Calculated properties

crystal, symmetry, case, theory, remark, isotropic part of the ²⁹Si hyperfine tensor [MHz], b(²⁹Si) (A∥ = a + 2b) [MHz]
α-quartz SiO2, P3221, "vacancy of O next to a vacancy of Si, charge +1, spin 1/2, about C1 symmetry, nucleus: Si with 4 O at 1.58 to 1.89 Å, 2.84 Å from the atom with the most spin", DD-PBE0 on HSE06 geometries, this charge is never the stable one; the isotropic part lacks core polarization, 11.1, -1.31
diamond cubic Si, Fd-3m, "interstitial Hf, charge 0, spin 1, about C3v symmetry, nucleus: Si with 4 Si at 2.31 to 2.36 Å, 4.83 Å from the atom with the most spin, mean of 3 alike", DD-PBE0 on HSE06 geometries, the ground state is unsure; sensitive to the k-mesh; the isotropic part lacks core polarization, -13.1, -0.47
beta-Si₃N₄, -, "complex formed by a silicon vacancy and germanium replacing silicon, charge -1, spin 1/2, about C1 symmetry, nucleus: Si with 4 N at 1.69 to 1.74 Å, 1.69 Å from the atom with the most spin", DD-PBE0 on HSE06 geometries, the isotropic part lacks core polarization, 24.2, -2.59
4H-SiC, -, "silicon vacancy, 4H polytype, charge -1, spin 3/2, on the hexagonal site of Si, about C3v symmetry, nucleus: Si with 4 C at 1.89 Å, 4.66 Å from the atom with the most spin, mean of 3 alike", DD-PBE0 on HSE06 geometries, the isotropic part lacks core polarization, -1.38, -0.29